Simulation summary

Compound & Space group & Method & States at the Fermi level per eV per atom of its element (Ni 3d) & States at the Fermi level per eV per atom of its element (Pd 4d) & States at the Fermi level per eV per atom of its element (P 3p) \\
\hline
NiPdP & No. 189 & r2SCAN & 0.73 & 0.41 & 0.51 \\